{"compound": "scandium antimonide", "system": "slab cut parallel to the (001) plane, about 12 Å thick, with Lu for the outermost Sc", "method": "DFT (PBE)", "electron work function [eV]": 4.18}